Simulation summary

formula, symmetry, case, functional, remark, net magnetization [μ_B/atom]
Cr-Co-Ni-Pt compound Cr2Co2NiPt3, Fmmm, -, r²SCAN, doubtful: the cell isn't fully relaxed, 1.40
strontium manganese antimonide (SrMnSb2), P4/nmm, "(1 0 1) slab, film thickness 12.2 Å", LDA, not the ground state, 0.65
palladium cobalt nickel germanide (PdCo2NiGe2), P3m1, "(11-20) slab, film thickness 8.0 Å", optB86b-vdW, -, 0.28
Nb-Fe compound Nb2Fe, I4/mmm, "(1 0 0) slab, film thickness 6.2 Å", HSE06, -, 0.78
Li, -, "(0001) surface slab, approximately 15 Å thick, with Mn on the outermost Li sites", GGA-PBEsol, -, 1.41
Mo-Co-Ga compound MoCoGa, I4mm, "(1 1 0) slab, film thickness 13.7 Å", r²SCAN, -, 0.38
Mn-Ru-Al compound MnRu5Al4, P4/mmm, "(1 1 0) slab, film thickness 8.4 Å", r²SCAN, -, 0.33
Co2Pt2Cu, Imm2, -, GGA-PBEsol, -, 0.81
RbIrPoO6, P312, "(11-20) surface, 5.5 Å film", LDA, -, 0.03
Cs2PuO2Cl4, C2/m, "(0 0 1) slab, film thickness 5.9 Å", vdW-DF2, -, 0.22
Cr-Pt compound CrPt5, -, "(010) surface slab, approximately 12 Å thick, with Au on the outermost Pt sites", r²SCAN, -, 0.57
Y4Co3NiSn2, Cm, -, r²SCAN, -, 0.32
Fe-Co-Pt-Ni compound Fe2Co2PtNi, P-3m1, "(10-10) slab, film thickness 10.5 Å", WC, -, 1.66
lanthanum cobalt oxide (LaCoO3), Pnma, "(0 0 1) slab, film thickness 10.8 Å", r²SCAN, -, 0.47
iron tantalum sulfide (FeTa2S6), C2/m, -, HISS, -, 0.22
manganese gallium oxide (MnGa2O4), C2/m, "(0 1 0) slab, film thickness 6.0 Å", GGA-PBEsol, not the ground state, 0.71
iron chromium sulfide (FeCr2S4), C2/m, "(0 0 1) slab, film thickness 10.2 Å", HSEsol, -, 1.00
Co-Pt-Ni compound CoPt2Ni4, C2/m, "(1 0 0) slab, film thickness 8.4 Å", GGA-PBEsol, -, 0.80
Ir-Co-Ni compound IrCo2Ni, P-6m2, "(11-20) slab, film thickness 5.2 Å", HSE03, -, 1.55
CeRh2Ge2, I4/mmm, "(100) surface, 4.1 Å film", r²SCAN, doubtful, 0.17
ruthenium indium oxide (RuInO4), P2/c, "(0 1 0) slab, film thickness 11.4 Å", optB88-vdW, not the ground state, 0.33
Co, Fm-3m, "(1 1 1) slab, film thickness 6.0 Å", PBEsol+SOC, -, 1.71
manganese rhodium aluminum silicide (Mn2Rh4AlSi), P4/mmm, -, r²SCAN, -, 1.15
Pt-Ni-Ag compound Pt2NiAg, R-3m, -, r2SCAN+rVV10, -, 0.38